Task: estimate the DFT-HSE06 result for ordered Sn0.125Si0.875C (space group #160).
Answer: electron effective mass m* 0.48 m_e

Task: estimate the HISS+SOC result for Ga6AlAsSb6 (space group Imm2) (remark: doubtful).
Answer: electron effective mass m* 0.15 m_e

Q: What does DFT (LDA) give for RbSrBiBr6 (space group P312)?
A: The electron effective mass m* is 0.73 m_e.

Q: What does LAK give for SrNbOsGa (space group F-43m)?
A: The electron effective mass m* is 0.19 m_e.

Q: What does DFT-PBEsol give for AlCl6Cs2Li (space group #164)?
A: The electron effective mass m* is 0.55 m_e.

Task: estimate the HLE16 result for C2KO2 (space group #12) (remark: doubtful).
Answer: electron effective mass m* 6.25 m_e

Task: estimate the DFT (LDA) result for CdH4MgO4 (space group #1).
Answer: electron effective mass m* 0.37 m_e

Q: What does AM05 give for Bi2Ca2SSr2 (space group #139) (remark: doubtful)?
A: The electron effective mass m* is 0.07 m_e.

Q: What does DFT (LDA) give for InGaB3As5 (space group Cm) (remark: doubtful: the gap is so narrow that the bands may be inverted)?
A: The electron effective mass m* is 0.35 m_e.

Task: estimate the DFT-PBEsol result for ordered CdS0.25Te0.75 (space group #31).
Answer: electron effective mass m* 0.07 m_e

Task: estimate the rSCAN result for H6IrNaPb (space group #156).
Answer: electron effective mass m* 0.65 m_e

Task: estimate the DFT-PBEsol result for AsB2Na6P3 (space group #146).
Answer: electron effective mass m* 0.54 m_e